rev-vdW-DF2 gives the band of the B-H stretch of BH bonded to B and Si (one mode per cell) at the reacting site after the step Si-H* + B2H6 → Si-B2H5* + H2 on Si(100)-(2×1)-H phase with all dimers doubly occupied as H–Si–Si–H (computational cell 1.2 nm² in area) (remark: not checked against measurements; the product may have lower forms) an infrared intensity I⊥ (per cell, field perpendicular to the surface plane) of 9.5 km/mol. r2SCAN+rVV10 predicts that the band of the rock of NH2 bonded to Si (the 2nd highest in wavenumber of 3 such; one mode per cell) at the reacting site after the step N-H* + Hf(NEtMe)4 → N-Hf(NEtMe)3* + HNEtMe on β-Si3N4(0001) (NH2: 6.0 nm⁻², NH: 6.0 nm⁻²) (computational cell 1.5 nm² in area) (remark: not checked against measurements; the product may have lower forms) has an infrared intensity I⊥ (per cell, field perpendicular to the surface plane) of 4.7 km/mol. rev-vdW-DF2 predicts that the band of the umbrella of CH3 bonded to O (one mode per cell) at the reacting site after the step O-H* + SiMe3(OMe) → O-SiMe2(OMe)* + CH4 on amorphous SiO2 surface with 4.1 OH groups per nm² (computational cell 1.5 nm² in area) (remark: not checked against measurements; one small patch, and a learned potential made the glass; the product may have lower forms) has an infrared intensity I⊥ (per cell, field perpendicular to the surface plane) of 0.0 km/mol. PBEsol gives the band of the Ge-B stretch of BH2 bonded to two Ge (the lower in wavenumber of 2 such; one mode per cell) at the reacting site after the step BH3(g) → BH2* + H* (at the two atoms of one dimer (bare Ge and bare Ge)) on bare Ge(001)-2×1 (computational cell 2.6 nm² in area) (remark: not checked against measurements; other bonds also changed, which the equation doesn't show; the product may have lower forms) an infrared intensity I⊥ (per cell, field perpendicular to the surface plane) of 0.4 km/mol. PBEsol gives the band of the O-H stretch of OH bonded to Ga and In (one mode per cell) at the reacting site after the step O-H* + O-SiH2(NHtBu)* → (O)2SiH2* + tBuNH2 (earlier: SiH2(NHtBu)2 binds at O-H and loses NHtBu as tBuNH2) on amorphous InGaZnO4 surface with 6.9 OH groups per nm² (computational cell 1.2 nm² in area) (remark: not checked against measurements; one small patch, and a learned potential made the glass; the product may have lower forms) an infrared intensity I⊥ (per cell, field perpendicular to the surface plane) of 13 km/mol. rev-vdW-DF2 predicts that the band of the Al-N stretch of NH2 bonded to Al (mixed with the motion of the slab's own bonds; rock of NH2 bonded to Al; 5 modes per cell) at the reacting site after the step N-H* + HfCl4 → N-HfCl3* + HCl on saturated AlN(10-10) with one Al–NH2 bond per topmost Al and one N–H bond per topmost N (computational cell 0.9 nm² in area) (remark: not checked against measurements; the product may have lower forms) has an infrared intensity I⊥ (per cell, field perpendicular to the surface plane) of 47 km/mol. rev-vdW-DF2 predicts that the band of the symmetric Mo-N stretch of N bonded to two C and two Mo (mixed with the motion of the slab's own bonds; one mode per cell) at the reacting site before the step NMe2* → MeN=CH2* + H* (earlier: NMe2 is adsorbed alone) on adsorbate-free Mo(110) (computational cell 1.1 nm² in area) (remark: not checked against measurements) has an infrared intensity I⊥ (per cell, field perpendicular to the surface plane) of 1.8 km/mol. rev-vdW-DF2 gives the band of the antisymmetric deformation of CH3 bonded to N (mixed with the antisymmetric deformation of CH3 bonded to Si; 4 modes per cell) at the reacting site before the step O-H* + O-SiMe2(NMe2)* → (O)2SiMe2* + HNMe2 (earlier: SiMe2(NMe2)2 binds at O-H and loses NMe2 as HNMe2) on OH-terminated α-Al2O3(0001) with 15.3 bridging OH nm⁻² (computational cell 1.4 nm² in area) (remark: not checked against measurements) an infrared intensity I⊥ (per cell, field perpendicular to the surface plane) of 12 km/mol. r2SCAN+rVV10 gives the band of the C-H stretch of CH bonded to two C, Pt and Ru (4 modes per cell) at the reacting site after the step Pt(MeCp)Me3 → C9H15Pt* + H* (Pt(MeCp)Me3 dissociates at a C-H bond of the ring's methyl) on adsorbate-free Ru(0001) (computational cell 1.0 nm² in area) (remark: not checked against measurements; the product may have lower forms) an infrared intensity I⊥ (per cell, field perpendicular to the surface plane) of 0.6 km/mol. rev-vdW-DF2 gives the band of the O-H stretch of hydrogen-bonded OH bonded to Si (the 2nd highest in wavenumber of 3 such; one mode per cell) at the reacting site after the step O-H* + HfCl4 → O-HfCl3* + HCl on 4H-SiC(0001) slab with one OH adsorbed on every first-layer Si atom (computational cell 1.0 nm² in area) (remark: not checked against measurements; an idealized termination; the product may have lower forms) an infrared intensity I⊥ (per cell, field perpendicular to the surface plane) of 230 km/mol. PBEsol gives the band of the bend of OH bonded to two Hf (the highest in wavenumber of 5 such; one mode per cell) at the reacting site before the step O-H* + MoO2Cl2 → O-MoO2Cl* + HCl on amorphous HfO2 surface with 6.7 OH groups per nm² (computational cell 1.2 nm² in area) (remark: not checked against measurements; one small patch, and a learned potential made the glass) an infrared intensity I⊥ (per cell, field perpendicular to the surface plane) of 11 km/mol. r2SCAN+rVV10 gives the band of the antisymmetric N-C stretch of CH3 bonded to N (mixed with the rock of CH3 bonded to N; the higher in wavenumber of 2 such; one mode per cell) at the reacting site before the step NMe2* + H* → HNMe2 (earlier: HNMe2 dissociates at a bond to H) on bare Ir(111) (1.0 nm² cell) (remark: not checked against measurements) an infrared intensity I⊥ (per cell, field perpendicular to the surface plane) of 0.0 km/mol. PBEsol gives the band of the torsion of NH2 bonded to Ga (mixed with the Ga-N stretch of NH2 bonded to Ga; the 2nd highest in wavenumber of 4 such; one mode per cell) on (3 NH2 + NH3)/GaN(0001) with one adsorbate atop every surface Ga (computational cell 1.0 nm² in area) (remark: not checked against measurements; the slab has an unscreened polarization field; rough, from few k-points) a sum of the two in-plane components of the infrared intensity per cell of 0.1 km/mol.